Calculated properties

crystal	case	theory	remark	result
amorphous InGaZnO4 (cooled at 270 K/ps)	O atom (bonded to 2 Ga and 1 Zn at 1.83 to 2.00 Å), defect-free, quenched sample 1	HSE06 on r²SCAN geometries	such values missed their lab check; a learned potential made the glass; the sign means little, as η is near 1	¹⁷O NMR quadrupolar coupling parameter C_Q -5.85 MHz
amorphous In-Ga-Zn-O (In:Ga:Zn = 1:2:1)	O atom (bonded to 1 In and 3 Zn; 2.80 Å from the defect) at interstitial H (charge +1; as a hydroxyl; nearest metals Ga at 2.4 Å, Ga at 2.4 Å, Zn at 2.4 Å, Ga at 2.7 Å and Zn at 2.9 Å)	LAK on r²SCAN geometries	such values missed their lab check; a learned potential made the glass	¹⁷O NMR quadrupolar coupling parameter C_Q 1.17 MHz
a-In-Zn-O (cation ratio In:Zn = 1:5)	O atom (bonded to 2 In and 2 Zn; 2.99 Å from the defect) at an O vacancy holding one H (charge -1; as H on metal; the missing O was bonded to 3 In; nearest metals In at 2.1 Å, In at 2.1 Å, In at 2.3 Å, In at 3.5 Å and Zn at 3.5 Å)	HSE06 on r²SCAN geometries	such values missed their lab check; a learned potential made the glass; it may ionize in a larger cell; metals trap two of the electrons, and in HSE06 such forms are almost never as stable as charge +1	¹⁷O NMR quadrupolar coupling parameter C_Q 0.76 MHz
amorphous Ga2O3	O atom (bonded to 3 Ga; 3.15 Å from the defect) at an O vacancy (charge +2; the missing O was bonded to 3 Ga; nearest metals Ga at 2.6 Å, Ga at 2.8 Å, Ga at 2.8 Å, Ga at 3.0 Å and Ga at 3.2 Å)	LAK on r²SCAN geometries	such values missed their lab check; a learned potential made the glass	¹⁷O NMR quadrupolar coupling parameter C_Q 5.44 MHz
amorphous In-Ga-Zn-O (In:Ga:Zn = 3:1:2)	O atom (bonded to 1 In and 2 Ga; 2.45 Å from the defect) at interstitial H (charge -1; as H on metal; nearest metals Zn at 1.8 Å, In at 1.8 Å, Ga at 2.3 Å, Zn at 2.6 Å and In at 3.5 Å)	LAK on r²SCAN geometries	such values missed their lab check; a learned potential made the glass; usually not the lowest form at this charge	¹⁷O NMR quadrupolar coupling parameter C_Q 5.10 MHz
amorphous In2O3	O atom (bonded to 4 In at 2.11 to 2.28 Å), defect-free, quenched sample 3	r²SCAN with semicore states	such values missed their lab check; a learned potential made the glass	¹⁷O NMR quadrupolar coupling parameter C_Q 1.89 MHz
amorphous In-Ga oxide (In:Ga = 1:2)	O atom (bonded to 2 In and 1 Ga at 1.87 to 2.05 Å), defect-free, quenched sample 1	HSE06 on r²SCAN geometries	such values missed their lab check; a learned potential made the glass	¹⁷O NMR quadrupolar coupling parameter C_Q 5.48 MHz
amorphous In-Ga-Zn oxide (In:Ga:Zn = 4:2:3)	O atom (bonded to 4 Zn at 1.91 to 2.15 Å), defect-free, quenched sample 5	HSE06 on r²SCAN geometries	such values missed their lab check; a learned potential made the glass; the sign means little, as η is near 1	¹⁷O NMR quadrupolar coupling parameter C_Q 2.56 MHz
a-Ga-Zn-O (cation ratio Ga:Zn = 1:1)	O atom (bonded to 1 Ga and 3 Zn at 1.90 to 2.22 Å), defect-free, quenched sample 1	r²SCAN with semicore states	such values missed their lab check; a learned potential made the glass	¹⁷O NMR quadrupolar coupling parameter C_Q -3.35 MHz
amorphous In-Ga-Zn oxide (In:Ga:Zn = 1:1:4)	O atom (bonded to 1 In, 1 Ga and 2 Zn; 3.04 Å from the defect) at an O vacancy holding one H (charge -1; as H on metal; the missing O was bonded to 1 In and 3 Zn; nearest metals Zn at 1.6 Å, Zn at 1.8 Å, In at 2.0 Å, Zn at 2.1 Å and Zn at 3.5 Å)	r²SCAN	such values missed their lab check; a learned potential made the glass; it may ionize in a larger cell; metals trap two of the electrons, and in HSE06 such forms are almost never as stable as charge +1; the sign means little, as η is near 1	¹⁷O NMR quadrupolar coupling parameter C_Q -1.77 MHz; EFG asymmetry parameter η 0.95
amorphous In-Ga-Zn-O (In:Ga:Zn = 1:1:2)	O atom (bonded to 2 In, 1 Ga and 1 Zn; 2.45 Å from the defect) at an O vacancy holding one H (charge +1; as H on metal; the missing O was bonded to 1 In, 1 Ga and 2 Zn; nearest metals Zn at 1.6 Å, In at 2.0 Å, Ga at 2.5 Å, Zn at 3.1 Å and Zn at 3.3 Å)	HSE06 on r²SCAN geometries	such values missed their lab check; a learned potential made the glass; includes a lasting rearrangement of the glass	¹⁷O NMR quadrupolar coupling parameter C_Q -3.04 MHz
a-In-Zn-O (cation ratio In:Zn = 1:1)	O atom (bonded to 2 In and 1 Zn at 1.99 to 2.12 Å), defect-free, quenched sample 1	HSE06 on r²SCAN geometries	such values missed their lab check; a learned potential made the glass; the sign means little, as η is near 1	¹⁷O NMR quadrupolar coupling parameter C_Q 3.65 MHz
amorphous In-Ga-Zn-O (In:Ga:Zn = 1:3:6)	O atom (bonded to 1 Ga and 3 Zn; 2.92 Å from the defect) at interstitial H (charge +1; as a hydroxyl; nearest metals Zn at 2.5 Å, Zn at 2.7 Å, In at 2.7 Å, Zn at 2.7 Å and Ga at 2.8 Å)	r²SCAN	such values missed their lab check; a learned potential made the glass; includes a lasting rearrangement of the glass	¹⁷O NMR quadrupolar coupling parameter C_Q -2.52 MHz; EFG asymmetry parameter η 0.68
a-In-Ga-O (cation ratio In:Ga = 1:1)	O atom (bonded to 4 In; 3.72 Å from the defect) (the lower in coupling of 2 such) at interstitial H (charge -1; as a hydroxyl; nearest metals In at 2.7 Å, In at 2.7 Å, Ga at 2.9 Å, In at 3.0 Å and In at 3.0 Å)	LAK on r²SCAN geometries	such values missed their lab check; a learned potential made the glass; metals trap two of the electrons, and in HSE06 such forms are almost never as stable as charge +1	¹⁷O NMR quadrupolar coupling parameter C_Q -1.71 MHz
amorphous Ga-Zn oxide (Ga:Zn = 2:1)	O atom (bonded to 2 Ga and 1 Zn; to 3 Ga and 1 Zn without the defect; 3.86 Å from the defect) at interstitial H (charge +1; as a hydroxyl; nearest metals Zn at 2.3 Å, Ga at 2.4 Å, Zn at 2.6 Å, Zn at 2.8 Å and Ga at 3.1 Å)	HSE06 on r²SCAN geometries	such values missed their lab check; a learned potential made the glass	¹⁷O NMR quadrupolar coupling parameter C_Q -3.57 MHz
amorphous In-Ga-Zn-O (In:Ga:Zn = 5:1:6)	O atom (bonded to 1 In, 1 Ga and 1 Zn; 3.91 Å from the defect) at an O vacancy (charge 0; the missing O was bonded to 2 In and 1 Ga; nearest metals Ga at 1.5 Å, In at 1.8 Å, Zn at 3.2 Å, In at 3.3 Å and Zn at 3.4 Å)	HSE06 on r²SCAN geometries	such values missed their lab check; a learned potential made the glass; includes a lasting rearrangement of the glass	¹⁷O NMR quadrupolar coupling parameter C_Q -4.94 MHz
amorphous In-Ga-Zn-O (In:Ga:Zn = 2:1:1)	O atom (bonded to 3 In; 2.84 Å from the defect) at interstitial H (charge -1; as H on metal; nearest metals In at 1.9 Å, In at 2.0 Å, Ga at 3.2 Å, Ga at 3.3 Å and In at 3.3 Å)	LAK on r²SCAN geometries	such values missed their lab check; a learned potential made the glass; usually not the lowest form at this charge	¹⁷O NMR quadrupolar coupling parameter C_Q 5.03 MHz
amorphous In-Ga-Zn-O (In:Ga:Zn = 2:1:3)	O atom (bonded to 1 In, 1 Ga and 1 Zn at 1.92 to 2.10 Å), defect-free, quenched sample 1	HSE06 on r²SCAN geometries	such values missed their lab check; a learned potential made the glass	¹⁷O NMR quadrupolar coupling parameter C_Q -3.62 MHz
amorphous In-Ga-Zn-O (In:Ga:Zn = 4:1:1)	O atom (bonded to 2 In and 1 Ga at 1.89 to 2.12 Å), defect-free, quenched sample 2	LAK on r²SCAN geometries	such values missed their lab check; a learned potential made the glass	¹⁷O NMR quadrupolar coupling parameter C_Q 4.92 MHz
amorphous In-Ga-Zn-O (In:Ga:Zn = 3:1:1)	O atom (bonded to 3 In and 1 Zn; 2.90 Å from the defect) at an O vacancy holding one H (charge +1; as H on metal; the missing O was bonded to 3 In and 1 Ga; nearest metals Ga at 1.7 Å, In at 2.3 Å, In at 2.6 Å, In at 2.7 Å and In at 3.3 Å)	HSE06 on r²SCAN geometries	such values missed their lab check; a learned potential made the glass	¹⁷O NMR quadrupolar coupling parameter C_Q 2.13 MHz
amorphous In-Ga-Zn-O (In:Ga:Zn = 1:3:2)	O atom (bonded to 1 In and 2 Zn; 2.74 Å from the defect) at an O vacancy holding one H (charge -1; as H on metal; the missing O was bonded to 1 In and 2 Ga; nearest metals Ga at 1.5 Å, Ga at 1.7 Å, In at 2.7 Å, Zn at 3.1 Å and In at 3.5 Å)	r²SCAN	such values missed their lab check; a learned potential made the glass; metals trap two of the electrons, and in HSE06 such forms are almost never as stable as charge +1	¹⁷O NMR quadrupolar coupling parameter C_Q 4.83 MHz; EFG asymmetry parameter η 0.56
amorphous In-Ga-Zn-O (In:Ga:Zn = 2:3:1)	O atom (bonded to 1 In, 1 Ga and 1 Zn at 1.82 to 2.10 Å), defect-free, quenched sample 1	r²SCAN	such values missed their lab check; a learned potential made the glass	¹⁷O NMR quadrupolar coupling parameter C_Q 3.83 MHz; EFG asymmetry parameter η 0.81
amorphous In-Ga-Zn-O (In:Ga:Zn = 2:1:2)	O atom (bonded to 1 In and 3 Zn; 3.50 Å from the defect) at an O vacancy holding two H (charge 0; as two H on metals; the missing O was bonded to 2 In and 2 Zn; nearest metals In at 2.2 Å, In at 2.2 Å, Zn at 2.6 Å, Zn at 3.1 Å and In at 3.7 Å)	r²SCAN	such values missed their lab check; a learned potential made the glass	¹⁷O NMR quadrupolar coupling parameter C_Q 2.39 MHz; EFG asymmetry parameter η 0.80
amorphous In-Ga-Zn oxide (In:Ga:Zn = 3:2:1)	O atom (bonded to 3 In; to 3 In and 1 Ga without the defect; 3.53 Å from the defect) at interstitial H (charge -1; as a hydroxyl; nearest metals In at 2.6 Å, In at 2.7 Å, In at 2.9 Å, In at 2.9 Å and Ga at 3.2 Å)	LAK on r²SCAN geometries	such values missed their lab check; a learned potential made the glass; it may ionize in a larger cell; metals trap two of the electrons, and in HSE06 such forms are almost never as stable as charge +1	¹⁷O NMR quadrupolar coupling parameter C_Q -3.14 MHz
a-In-Zn-O (cation ratio In:Zn = 1:3)	O atom (bonded to 1 In and 3 Zn; 3.71 Å from the defect) at interstitial H (charge +1; as a hydroxyl; nearest metals Zn at 2.3 Å, In at 2.7 Å, Zn at 2.7 Å, Zn at 2.8 Å and In at 2.8 Å)	r²SCAN	such values missed their lab check; a learned potential made the glass	¹⁷O NMR quadrupolar coupling parameter C_Q 2.38 MHz; EFG asymmetry parameter η 0.41
amorphous In-Ga-Zn-O (In:Ga:Zn = 10:1:1)	O atom (bonded to 4 In at 2.07 to 2.33 Å) (the higher in coupling of 2 such), defect-free, quenched sample 3	LAK on r²SCAN geometries	such values missed their lab check; a learned potential made the glass	¹⁷O NMR quadrupolar coupling parameter C_Q -2.45 MHz